Calculated properties

C16H24Br2N4O2S2 in P-1 by r2SCAN+rVV10 => electron band mass 4.20 mₑ
CH4N4O2 in Fdd2 by DFT (r2SCAN) => r²SCAN energy gap without spin-orbit interaction 3.41 eV
Mo5B3 in I4/mcm by DFT (r2SCAN) => bulk elastic modulus 310 GPa
Mg2Te2O7 in Cm by DFT (r2SCAN) => average QTAIM atomic volume of Mg 5.0 Å3, average QTAIM atomic volume of Te 13.9 Å3, average QTAIM atomic volume of O 15.3 Å3
ZrTi2SnC in P4/mmm by DFT (r2SCAN) => ε_1 at 633 nm 9.2, imaginary relative permittivity (2nk) at 633 nm 18
MgZr2In3 in Cmmm by DFT (r2SCAN) => plasma frequency 4.19 eV, square root of the mean-square Fermi velocity 6.20 ×10⁵ m/s, ρ_0λ product 18.2 ×10⁻¹⁶ Ω m², smallest intraband plasma frequency 3.63 eV, maximum plasma frequency 4.90 eV, figure of merit ρλ along the optimal transport axis 13.0 ×10⁻¹⁶ Ω m²
CsLiRhF6 in P312 by DFT (r2SCAN) => valence-band hole effective mass within the ab plane 26 mₑ, hole effective mass along the c axis 25 mₑ
ZrPt3 in P63/mmc by DFT (r2SCAN) => CIELAB lightness 80, CIELAB a* 0.00, b* (CIELAB color) 2, CIELAB chroma C* 2
MgAgAu2Zn2 in P-3m1 by DFT (r2SCAN) => density of electronic states at ε_F 0.24 per eV per atom
Tl3MnAl2Te6 in C2/m by r2SCAN+rVV10 => average QTAIM atomic volume of Tl 30.1 Å3, average QTAIM atomic volume of Mn 13.8 Å3, average QTAIM atomic volume of Al 8.0 Å3, average QTAIM atomic volume of Te 37.5 Å3
SrAg3In9 in C2/m by DFT (r2SCAN) => ρλ along the worst axis 19.4 ×10⁻¹⁶ Ω m²
FrPu2F8 in C2/m by r2SCAN+U => minimum Pu–F interatomic distance 2.29 angstrom, minimum Fr–F interatomic distance 3.06 angstrom
Ca3Cu2Ag4 in C2/m by DFT (r2SCAN) => mean net atomic charge of Ca from Bader analysis 1.39 e, mean net atomic charge of Cu from Bader analysis -0.57 e, mean net atomic charge of Ag from Bader analysis -0.76 e
Mn2Pd5Au in Pbam by DFT (r2SCAN) => EFG tensor eigenvalue V_zz for Mn -0.23 ×10²¹ V/m², electric field gradient asymmetry η at the manganese nucleus 0.02, absolute value of eQV_zz/h at the manganese nucleus 1.80 MHz, max. NQR freq. (Mn) 0.539 MHz
Fr2Cu2TiS4 in P42/mcm by r2SCAN+rVV10 => average QTAIM atomic volume of Fr 36.6 Å3, average QTAIM atomic volume of Cu 14.2 Å3, average QTAIM atomic volume of Ti 9.7 Å3, average QTAIM atomic volume of S 28.3 Å3
MgSiO3 in Pna21 by DFT (r2SCAN) => electron band mass 0.44 mₑ
YbCO3 in Pmmn by DFT (r2SCAN) => per-atom electron population of the occupied Yb(5d) states 0.7, Yb 5d-band center vs. VBM (occupied states) -7.90 eV, per-atom electron population of the occupied Yb(4f) states 13.9, Yb 4f-band center vs. VBM (occupied states) -0.16 eV, per-atom electron population of the occupied C(2p) states 1.4, C 2p-band center vs. VBM (occupied states) -10.53 eV
CaLaAg2 in P4/mmm by DFT (r2SCAN) => spectral width of the indefinite-permittivity range 0.00 eV, ⟨ε_2^inter⟩ (800–2500 nm) 23
Rb2TbErSe4 in P2/m by r2SCAN+rVV10 shifted to the HSE06 gap => static index of refraction (electronic only) 2.27, high-frequency dielectric constant ε_∞ 5.16, real part of the complex refractive index at 589 nm 2.41, double refraction at long wavelengths 0.106, birefringence Δn at 589 nm 0.147, direct absorption onset at α = 1 μm⁻¹ 3.47 eV
C20H12CuN2O4 in P21/c by r2SCAN+rVV10 => mean net atomic charge of N from Bader analysis -1.30 e, mean net atomic charge of H from Bader analysis 0.10 e, mean net atomic charge of Cu from Bader analysis 1.16 e, mean net atomic charge of C from Bader analysis 0.26 e, mean net atomic charge of O from Bader analysis -1.23 e
BaY2Ge3O10 in P21/m by DFT (r2SCAN) => per-atom electron population of the occupied Ge(4p) states 1.0, Ge 4p-band center vs. VBM (occupied states) -3.58 eV, per-atom electron population of the occupied O(2p) states 5.0, O 2p-band center vs. VBM (occupied states) -1.87 eV
CsPbYO3 in P21/m by r2SCAN + spin-orbit coupling => spin splitting ΔE_VB 0.00 meV, k-linear spin-splitting coefficient of the valence band 0.00 eV Å, conduction-band spin splitting 0.00 meV, coefficient α of the linear-in-k spin splitting in the conduction band 0.00 eV Å
Ba2LaMoO6 in C2/m by r2SCAN+U => minimum Mo–O interatomic distance 1.91 angstrom, minimum La–O interatomic distance 2.36 angstrom, minimum Ba–O interatomic distance 2.74 angstrom
SrGdAuSe3 in Cmcm, 155Gd Mössbauer effect by r2SCAN+rVV10 => Gd isomer shift relative to the SmPd3 source 0.59 mm/s, quadrupole coupling eQV_zz at the Gd site 2.19 mm/s, EFG tensor eigenvalue V_zz for Gd 4.97 ×10²¹ V/m², electric field gradient asymmetry η at the gadolinium nucleus 0.41
ZrTa2Ru in Immm by DFT (r2SCAN) => N_4d(E_F) of Zr in states/(eV·Zr atom) 0.41, N_5d(E_F) of Ta in states/(eV·Ta atom) 0.47, N_4d(E_F) of Ru in states/(eV·Ru atom) 0.20
Sr3Sb2 in Pnma by r2SCAN+rVV10 => per-atom electron population of the occupied Sb(5s) states 1.8, Sb 5s-band center vs. VBM (occupied states) -7.98 eV, per-atom electron population of the occupied Sb(5p) states 4.9, Sb 5p-band center vs. VBM (occupied states) -1.09 eV
TiCoBi in F-43m by r2SCAN + spin-orbit coupling => Δ_SO 0.15 eV, spin splitting ΔE_VB 0.00 meV, conduction-band spin splitting 29 meV, coefficient α of the linear-in-k spin splitting in the conduction band 0.24 eV Å
Ag5Au5Al2 in C2/m by DFT (r2SCAN) => imaginary dielectric function ε_2 (interband only) at 3 eV 5.4, imaginary dielectric function ε_2 (interband only) at 5 eV 4.0
K3VCl6 in P21/c by r2SCAN+U+rVV10 shifted to the HSE06 gap => direct absorption onset at α = 1 μm⁻¹ 3.19 eV, calculated absorption onset relative to the band gap 0.10 eV, direct absorption onset at α = 10 μm⁻¹ 4.42 eV, α at 589 nm (direct transitions only) 0.00 per μm, ideal solar cell efficiency for a 0.5 μm thick absorber with direct absorption only 0.7 %
PdCu2Ga2 in C2/m by DFT (r2SCAN) => ρλ along the worst axis 13.3 ×10⁻¹⁶ Ω m²
LaAu3Ga2 in C2/m by DFT (r2SCAN) => spectral width of the indefinite-permittivity range 0.00 eV, ⟨ε_2^inter⟩ (800–2500 nm) 44
Ca2NF in R3m by DFT (r2SCAN) => E(VB) − E(VB−1) 0.00 eV